Within r²SCAN, VPd6Au (space group #225) is found to have a V/N of 15.2 Å3/atom.

A Ti-for-Mg substitution (Ti(Mg)) in zinc-blende MgSe was studied in the study of a defect in HSE06 (with r2SCAN+rVV10's lattice and size correction), where its donor level below the CBM (HSE06) equals 1.63 eV and its HSE06 energy separation between the deepest defect level and the nearest band edge equals 1.63 eV.

Sc16Co24Ir7Ag (space group #12) was studied in r²SCAN, where its site magnetic moment (max.) equals 1.67 μ_B, its magnetic polarization J equals 0.00 T, its magnitude of the spin polarisation P at the Fermi energy equals 0.00 % and its energy gain of the FM state over the most stable alternative spin configuration equals -6 meV per magnetic atom.

BaCa2O3 (space group #164) was studied in r²SCAN, where its calculated density equals 4.58 g cm⁻³, its energy above the lowest-energy combination of other phases equals 88 meV atom⁻¹ and its cohesive energy equals 5.43 eV atom⁻¹.